Computed values

| compound | symmetry | functional | shear modulus [GPa] | Young's modulus [GPa] |
|---|---|---|---|---|
| MnPt₄ | I4/m, No. 87 | r2SCAN meta-GGA | 73 | 199 |
| Rb₄MgF₆ | R-3c, No. 167 | r2SCAN+rVV10 | 19 | 48 |